Computed values

Task: estimate the r2SCAN meta-GGA result for a •N≡Ga3 dangling bond with an added F, near the interface of Al₂SiO₅ on GaN(0001) (1.2 Å deep in GaN, interface 2, N-face (0001̄) GaN/Al₂SiO₅) (remark: one site in one model; a metastable level in HSE06; a lower structure may be missing; the carrier is trapped on other atoms nearby; the same calculation in HSE06 missed its lab check).
Answer: transition level above valence band of GaN (+1/0) 0.22 eV

Task: estimate the transition-state theory on PBEsol with r²SCAN+rVV10's prefactor result for a single Mo adatom on the Al_0.75Ga_0.25 top layer of Al(111) (remark: not checked against measurements; the adatom is metastable, as it's lower once it enters or rearranges the surface; functionals disagree on its spin; the added element's arrangement is assumed).
Answer: rate per path of hopping in the easiest direction (25 °C) 150000 s⁻¹, rate per path of hopping in the easiest direction (100 °C) 4.7e+06 s⁻¹, rate per path of hopping in the easiest direction (250 °C) 2.4e+08 s⁻¹ and rate per path of hopping in the easiest direction (400 °C) 2.1e+09 s⁻¹

Q: What does r²SCAN on HSE06 geometries give for Ca on Al's site next to interstitial H in α-Al2O3 (R-3c) (charge -1, spin 1/2, about C1 symmetry) (remark: this charge is never the stable one)?
A: The net spin on all the Al atoms is 0.02 electrons, the net spin on all the Ca atoms is 0.00 electrons, the net spin on all the H atoms is 0.65 electrons and the net spin on all the O atoms is 0.33 electrons.

Q: What does DD-PBE0 on HSE06 geometries give for the S_O-Zr_Hf associate in m-HfO₂ (charge +1, spin 1/2, on the O site with 3 Hf at a mean 2.08 Å, about C1 symmetry, nucleus: O with 3 Hf at 2.08 to 2.14 Å, 2.58 Å from the atom with the most spin) (remark: this charge is never the stable one)?
A: The isotropic ¹⁷O hyperfine coupling a is -5.75 MHz, the axial ¹⁷O hyperfine coupling b (A∥ = a + 2b) is -4.60 MHz, the quadrupole coupling eQVzz/h of ¹⁷O is -1.34 MHz and the net spin on the atom (in its Voronoi cell) is 0.027 electrons.

Q: What does r2SCAN meta-GGA give for a Zn atom (bonded to 3 O; to 4 O without the defect; 2.06 Å from the defect) at an O vacancy (charge 0; the missing O was bonded to 3 Zn; nearest metals Zn at 1.6 Å, Zn at 1.7 Å, Zn at 2.1 Å, Zn at 3.0 Å and Zn at 3.0 Å) in a-In–Ga–Zn–O with cation ratio In:Ga:Zn = 1:1:4 (remark: not checked against measurements; a learned potential made the glass; with the core hole its sign may differ)?
A: The initial-state Zn 1s binding-energy shift (relative to its element's mean in the defect-free film) is 0.60 eV and the initial-state Zn 1s binding-energy shift (relative to the same atom without the defect) is 1.01 eV.

Q: What does RPBE//rev-vdW-DF2 give for the reaction Zr(N(CH3)2)3(Cp)* → Zr(CH3NCH2)(N(CH3)2)2(Cp)* + H* on Si-terminated ZrSi2(021) (axes c < a < b) (remark: this method puts whole depositions too far uphill)?
A: The reaction energy (each species adsorbed separately) is -0.14 eV.

Q: What does RPBE//rev-vdW-DF2 give for the reaction MoF6* → MoF5* + F* on Mo(321) precovered with 7.2 CO per nm² (1.11 nm² cell) (remark: the layer rearranges into a higher form than its reference, and a lower one may exist; an adsorbed state may be short-lived)?
A: The activation barrier from the adsorbed reactant is 0.62 eV.

Q: What does rev-vdW-DF2 give for SiH₂I₂* → SiH₂I* + I* on Si/Ti-terminated Ti₅Si₃(0001) (remark: the program warned about an electronic state; it probably has a faster way to split)?
A: The I-Si distance in the transition state (breaking bond) is 4.20 Å, the magnitude of the transition state's imaginary frequency (rigid slab) is 41 cm-1, the net Bader charge on the adsorbate in the transition state is -1.19 e and the zero-point correction to the forward barrier is -0.01 eV.

Q: What does RPBE on rescaled r²SCAN geometries give for Ar bound to the Co vacancy in CoAl intermetallic (Pm3̄m) (Ar coordinated by 8 Al and 6 Co) (remark: not checked against measurements; run without spin, though r2SCAN would give the crystal moments; the small cell strains the interstitial, raising its energy)?
A: The binding energy of interstitial Ar to the vacancy (positive if they attract, without zero-point energy) is 4.99 eV and the binding energy of interstitial Ar to the vacancy (positive if they attract, with zero-point energy from r2SCAN) is 5.02 eV.

Q: What does r²SCAN on r²SCAN+rVV10 geometries give for intact adsorbed BCl3 on β-Si₃N₄(101̄0) (4.5 NH₂/nm², 4.5 NH/nm²) (at a coverage of 0.76/nm²)?
A: The shift of the vacuum level by the adsorbate (relative to the adsorbate-free surface) is 0.89 eV.

Q: What does CCSD(T)//ωB97X-D3(BJ) give for the gas-phase dissociative ionization e⁻ + SbCl2(NHtBu) → SbCl2 + NHtBu⁺ (rearranged) + 2 e⁻ (remark: not checked against measurements)?
A: The thermochemical threshold energy at 0 K is 7.80 eV.

Q: What does PW6B95-D3(BJ)//ωB97X-D3(BJ) give for the reaction of Ta(NH₂)₂Br₃ with NH₃ to form Ta(NH₂)₃Br₂ and HBr in the gas phase (remark: the same calculation in ωB97M-V missed its lab check on transition metals' reaction enthalpies)?
A: The reaction enthalpy at 298 K is 56.5 kJ/mol.

Q: What does ωB97M-V/SMD//B3LYP-D4 give for the fourth intermediate in the aqueous cleavage of the Si-N bond of Si(NH2)2(OH)-NHSiH3 (a cluster model of silicon nitride) by HF (6 further explicit waters, etchant at 1 mol/L, associative path; at this point: adduct)?
A: The Si-N Wiberg bond order (bond to the leaving group) is 0.62, the intrinsic atomic orbital charge on the central Si is 1.80 e, the intrinsic atomic orbital charge on the leaving N is -1.17 e and the Si-F Wiberg bond order (new bond) is 0.48.

Task: estimate the RPBE//rev-vdW-DF2 result for the decomposition of surface-bound HCOOH to surface-bound CHOH and O on Ru(0001) already carrying 5.9 O adatoms per nm² (surface cell area 1.02 nm²) (remark: not checked against measurements).
Answer: reaction energy (each species adsorbed separately) 0.71 eV

Q: What does r2SCAN meta-GGA give for the C vacancy at the interstitial-type Frank partial dislocation in C (Fd3̄m) (Burgers vector 1/3⟨111⟩, line along ⟨110⟩, fault plane (111), core structure: 5/7 ring, with every atom fourfold, one defect per 10.1 Å of line)?
A: The distance of its best site from the core's centre (charge 0) is 1.2 Å and the excess Voronoi volume of its best site in the clean core (charge 0) is 9.3 %.

Q: What does r²SCAN+rVV10 give for the reaction Si-O + CH3OH → Si-OCH3 + H-O of one molecule with one Si-O bond in porous carbon-doped oxide (SiCOH) with a methyl-to-silicon ratio of 2:3 (Si₂₇C₁₈O₄₅H₅₄ supercell) (initial state with the molecule beside one typical 1.62 Å bond, which joins the target Si (neighbors: 3 O, 1 C) to the leaving O (neighbors: 2 Si, bond angle 139°)) (remark: the glass is a bond-switching model)?
A: The distance from the attacked Si to the leaving O is 1.62 Å, the distance from the attacked Si to the molecule's O is 3.71 Å, the distance from the molecule's O to the transferred H is 0.97 Å and the distance from the leaving O to the transferred H is 2.79 Å.

Task: estimate the HISS result for C_O in hexagonal La₂O₃ (P3̄m1) (spin-polarized, total moment 1 μB at charge state +3 and 2 μB at charge state +2, not the lowest-energy structure but a metastable one at charge state +3) (remark: one charge is never the lowest (negative U); this method missed its lab check).
Answer: transition level above valence band (+3/+2) 2.43 eV and transition level below conduction band (+3/+2) 3.46 eV

Task: estimate the rev-vdW-DF2 result for SiH₃N(CH₃)₂ adsorbed on Si-terminated IrSi(011) (axes b < a < c) precovered with 19.1 Ir per nm² (surface cell area 1.57 nm²) (remark: it may split as it lands).
Answer: shortest bond from adsorbate N to surface Ir 2.16 Å, C-N bond length within the adsorbate 1.49 Å, N-Si bond length within the adsorbate 1.82 Å and longest Si-H bond length within the adsorbate 1.50 Å

Task: estimate the r²SCAN+rVV10//rev-vdW-DF2 result for the reaction Hf(cyclo[CCHCHCHCH])Cl* → HfCl* + cyclo[CCHCHCHCH]* on Hf/N-terminated HfN(100) (remark: this method puts whole depositions too far uphill).
Answer: reaction energy (each species adsorbed separately) 1.75 eV

Task: estimate the HISS result for a near-interface Ga dangling bond (three N neighbours) with an extra O, Al₂O₃ on Al₀.₂₅Ga₀.₇₅N(0001) (0.8 Å deep in Al₀.₂₅Ga₀.₇₅N, interface 1, Ga-face (0001) Al₀.₂₅Ga₀.₇₅N/Al₂O₃) (remark: one site in one model; the site was built around H, so may be tight; a lower structure may be missing; the passivant also bonds to other atoms; not checked against measurements).
Answer: passivation reaction energy (negative if exothermic) exchanging atoms with O2 molecules (Fermi level at mid-gap of Al0.25Ga0.75N) -1.20 eV and passivation reaction energy (negative if exothermic) from H2O, releasing H2 (Fermi level at mid-gap of Al0.25Ga0.75N) 1.56 eV

Q: What does RPBE//rev-vdW-DF2 give for the elementary step CH₃CH* → CH₃* + CH* on CoSi₂(110) with mixed Co/Si termination (remark: not checked against measurements)?
A: The reaction energy (each species adsorbed separately) is 0.26 eV.

Task: estimate the r²SCAN on HSE06 geometries result for Be_C in 4H-SiC (4H polytype, charge +1, spin 3/2, on the quasi-cubic site of C, about C3v symmetry, nucleus: C with 4 Si at 1.85 to 1.90 Å, 3.09 Å from the atom with the most spin, mean of 3 alike) (remark: this charge is never the stable one; in a test radical the isotropic part was over 25% off the all-electron value).
Answer: isotropic ¹³C hyperfine coupling a 8.85 MHz and axial ¹³C hyperfine coupling b (A∥ = a + 2b) 2.38 MHz

Q: What does transition-state theory on HSE06-D3(BJ) on r²SCAN+rVV10 geometries give for one Br atom on free-standing graphene with a four-atom hole (one C and its three neighbours) (remark: not checked against measurements; bonds of the sheet break open; rough, by a factor of ten or more; no tunnelling)?
A: The log10 of the rate of crossing the barrier through the sheet in s⁻¹ (from where it lands, 25 °C) is -0.6 and the log10 of the rate of crossing the barrier through the sheet in s⁻¹ (from where it lands, 400 °C) is 6.2.

Q: What does DFT-LDA give for La,V co-doped antipolar orthorhombic Pbca ZrO₂ with 6.25% La and 6.25% V on the cation sites (stress-free, Zr₂₈La₂V₂O₆₄ SQS supercell, one configuration) (remark: not checked against measurements)?
A: The energy relative to the monoclinic phase is 21.4 meV per formula unit.